Computed values

We ran WC on Ag$_2$S (silver sulfide) (Pn$\bar{3}$m, No. 224) and found that its hole mass (harmonic mean over directions) is 0.624 m_e. In experiments on Ag2S (α, acanthite, P21/c), the hole mass is 1.096 m_e (polycrystal). When SnGeSi$_2$O$_8$ (Pmmm, No. 47) is calculated with RPBE, the hole mass (harmonic mean over directions) is 1.580 m_e.